Simulation summary

[r²SCAN+D3(BJ)] Be₄B(100) slab (P4/nmm), 6.7 Å film: density of states within about 0.2 eV of the Fermi level = 0.166 states/eV per atom
[r²SCAN-L] Ba₅Zn₆ (P6̄m2): density of states within about 0.4 eV of the Fermi level = 0.863 states/eV per atom